CaIrGaSn (Cmc2$_1$) was studied in DFT-PBEsol, where its formation energy equals -0.61 eV/atom. Within PBE0@PBE, Ge2N2O (Cmc21) (+2% uniaxial strain along [010], other dimensions held) is found to have a calculated band gap of 4.95 eV.